Computed values

CuGeNO (space group Pmc21) by r²SCAN => direction-averaged optical dielectric constant 5.137, long-wavelength index of refraction (isotropic average) 2.267
MgIn2S2Te2 (space group C2) by GGA-PBEsol (remark: doubtful) => direction-averaged optical dielectric constant 7.537, long-wavelength index of refraction (isotropic average) 2.745
Sr2AlNbO6 (space group Fm-3m), -1% biaxial strain in the (110) plane by r²SCAN => direction-averaged optical dielectric constant 4.239, long-wavelength index of refraction (isotropic average) 2.059
SnSi₄O₉ (space group C2, No. 5), on the lattice of SnGe4O9 by AK13 => direction-averaged optical dielectric constant 2.961, long-wavelength index of refraction (isotropic average) 1.721
Mg₃BeS₄ (space group Cm, No. 8) by GGA-PBEsol => direction-averaged optical dielectric constant 4.474, long-wavelength index of refraction (isotropic average) 2.115
CsFrAt₂ (space group P4/mmm, No. 123) by r²SCAN => direction-averaged optical dielectric constant 3.448, long-wavelength index of refraction (isotropic average) 1.857, birefringence (ne − no) 0.000
KCsO₂ (space group C2/c, No. 15) by GGA-PBEsol => direction-averaged optical dielectric constant 3.063, long-wavelength index of refraction (isotropic average) 1.750
TaSr₂RbO₅ (space group Immm, No. 71) by BLYP => direction-averaged optical dielectric constant 3.862, long-wavelength index of refraction (isotropic average) 1.965